When Sr4Zn (I4/mmm) is calculated with PET-OMAD-S (machine-learned potential), the elastic constant C44 is 11.85 GPa, the Poisson's ratio (Hill average) is 0.212, the longitudinal speed of sound in a polycrystal is 2.983 km/s, the transverse speed of sound in a polycrystal is 1.803 km/s and the elastic Debye temperature is 170.9 K.

When ordered Hf0.5Ti0.5O2 (I41/amd) is calculated with PET-OMAD-S (machine-learned potential), the elastic constant C44 is 22.57 GPa, the Poisson's ratio (Hill average) is 0.387, the longitudinal speed of sound in a polycrystal is 6.298 km/s, the transverse speed of sound in a polycrystal is 2.700 km/s and the elastic Debye temperature is 397.1 K.